Calculated properties

According to r2SCANh, MgHg12Cd11O24 (space group C2/m, No. 12) has a mass density of 8.80 g/cm3 and an energy above the lowest-energy combination of other phases of 3 meV/atom.
At the r2SCAN+rVV10 level, ordered Sn0.75Ge0.25Te (space group R3m, No. 160) shows a mass density of 6.25 g/cm3, an energy above the lowest-energy combination of other phases of 19 meV/atom and an atomisation energy per atom of 3.27 eV/atom.
At the r2SCAN meta-GGA level, Ba3Au3Zn (space group Imm2, No. 44) shows a mass density of 7.99 g/cm3, an energy above the lowest-energy combination of other phases of 16 meV/atom, an atomisation energy per atom of 3.24 eV/atom and a DOS(E_F) of 0.55 per eV per atom.
At the r2SCAN+rVV10 level, In2Te5(II) (space group C2/c) shows a mass density of 5.89 g/cm3, an energy above the lowest-energy combination of other phases of -6 meV/atom and an atomisation energy per atom of 2.85 eV/atom.
At the r2SCAN meta-GGA level, Mg2VN3 (space group Cmc2_1, No. 36) shows a mass density of 3.27 g/cm3 and an atomisation energy per atom of 4.90 eV/atom.
At the r2SCAN meta-GGA level, Ti6N (space group P-31c) shows a mass density of 4.65 g/cm3, an energy above the lowest-energy combination of other phases of 11 meV/atom, an atomisation energy per atom of 5.31 eV/atom and a DOS(E_F) of 0.74 per eV per atom.
At the r2SCAN+rVV10 level, Ba2Cu2ThS5 (space group C2/m) shows a mass density of 5.59 g/cm3, an energy above the lowest-energy combination of other phases of -42 meV/atom and an atomisation energy per atom of 5.26 eV/atom.
At the r2SCAN meta-GGA level, Mg2Te3O8 (space group C2/c, No. 15) shows a mass density of 4.92 g/cm3, an energy above the lowest-energy combination of other phases of -28 meV/atom and an atomisation energy per atom of 4.28 eV/atom.
According to r2SCAN+rVV10, CoNb4Te4 (space group Pbam) has a mass density of 6.68 g/cm3, an energy above the lowest-energy combination of other phases of -19 meV/atom, an atomisation energy per atom of 5.16 eV/atom and a DOS(E_F) of 0.48 per eV per atom.
According to DFT (PBEsol), Hf5Al3N (space group P63/mcm) has a mass density of 10.54 g/cm3, an energy above the lowest-energy combination of other phases of 49 meV/atom and a DOS(E_F) of 0.62 per eV per atom.
At the r2SCAN meta-GGA level, SrLa7Cu4Sn4O24 (space group Pm) shows a mass density of 7.01 g/cm3, an energy above the lowest-energy combination of other phases of 27 meV/atom, an atomisation energy per atom of 5.69 eV/atom and a DOS(E_F) of 0.19 per eV per atom.
At the r2SCAN meta-GGA level, NaZr4S8 (space group R-3m, No. 166) shows a mass density of 3.37 g/cm3, an energy above the lowest-energy combination of other phases of -6 meV/atom, an atomisation energy per atom of 5.44 eV/atom and a DOS(E_F) of 0.38 per eV per atom.
According to vdW-DF3-opt2, PbTe2 (space group P-3m1) has a mass density of 7.74 g/cm3, an energy above the lowest-energy combination of other phases of 183 meV/atom and a DOS(E_F) of 0.75 per eV per atom.
At the r2SCAN meta-GGA level, Rb24Pb7SnF48 (space group P-1, No. 2) shows a mass density of 4.57 g/cm3, an energy above the lowest-energy combination of other phases of 21 meV/atom and an atomisation energy per atom of 3.79 eV/atom.
According to r2SCAN meta-GGA, M-fergusonite DyTaO4 has a mass density of 9.22 g/cm3 and an energy above the lowest-energy combination of other phases of 5 meV/atom.
At the r2SCAN meta-GGA level, ZrRh (space group Pm-3m) shows a mass density of 9.13 g/cm3, an energy above the lowest-energy combination of other phases of 77 meV/atom, an atomisation energy per atom of 6.36 eV/atom and a DOS(E_F) of 0.93 per eV per atom.